Simulation summary

Al2Cu5Ni [P4/mmm], neutral Ni on the Cu site (next to 4 Al, 6 Cu and 2 Ni), 32-atom cell, from the pure elements | DFT (PBEsol) | defect formation energy -0.27 eV
As2In7P2Sb3 [I-4m2], neutral vacancy on the As sublattice, 28-atom cell, from the pure elements | DFT (PBEsol) | defect formation energy 1.77 eV
Ag3CuLa2Sn4 [P-4m2], neutral Cu on the Ag site (5-fold site), 30-atom cell, from the pure elements | r2SCAN meta-GGA | defect formation energy -0.17 eV
Y10Ga3Sb3 [P-62m], neutral H interstitial, 32-atom cell, from the pure elements | mBEEF (remark: doubtful: it includes the strain energy of another functional's geometry) | defect formation energy -0.78 eV
Ga2PSb [P1], neutral P-on-Ga antisite (site 5 of 6), 24-atom cell, from the pure elements | HSE06 hybrid DFT (remark: doubtful: it includes the strain energy of another functional's geometry) | defect formation energy 2.51 eV
IrRhCoAl3 [Pmm2], neutral Co vacancy (site 1 of 2), 48-atom cell, from the pure elements | PET-OMat-S (machine-learned potential) | defect formation energy 1.17 eV
Gd2Si2O7 [C2/m], neutral O vacancy (site 3 of 3), 33-atom cell, from the pure elements | SevenNet-l3i5+D3(BJ) (machine-learned potential) | defect formation energy 6.06 eV
GaAl2BAs4 [Pmm2], neutral As-on-Al antisite, 64-atom cell, from the pure elements | MACE-MPA-0 (machine-learned potential) | defect formation energy 1.61 eV
Ni3Si3Y [I4/mmm], neutral vacancy on the Si sublattice (4-fold site), 28-atom cell, from the pure elements | r2SCAN meta-GGA | defect formation energy 2.37 eV
CdGa2Se2Te2 [P1], neutral F in an interstitial position, 35-atom cell, from the pure elements | r2SCAN+D3(BJ) | defect formation energy -1.70 eV
tungsten mononitride (WN) [Pm-3m], neutral H in an interstitial position, 48-atom cell, N-rich | r2SCAN+rVV10+SOC | defect formation energy 0.53 eV
AlGeTa4 [I422], neutral vacancy on the Ta sublattice, 24-atom cell, from the pure elements | optB88-vdW (remark: doubtful: it includes the strain energy of another functional's geometry) | defect formation energy 2.26 eV
BaCu2Sb2 [P4/nmm], neutral vacancy on the Sb sublattice (4-fold site), 30-atom cell, from the pure elements | MACE-MPA-0 (machine-learned potential) | defect formation energy 0.80 eV
Al6As6GaSb [Cm], neutral Al on the As site (site 2 of 6), 42-atom cell, from the pure elements | vdW-DF2 (remark: doubtful: it includes the strain energy of another functional's geometry) | defect formation energy 3.07 eV
NiO6PbTl2 [C2], neutral vacancy on the Tl sublattice, 30-atom cell, from the pure elements | r2SCAN+rVV10 (remark: doubtful: it includes the strain energy of another functional's geometry) | defect formation energy 3.97 eV
FePt3Ni8 [P2/m], neutral Ni vacancy (site 1 of 5), 24-atom cell, from the pure elements | HSE06 hybrid DFT (remark: doubtful: it includes the strain energy of another functional's geometry) | defect formation energy 1.59 eV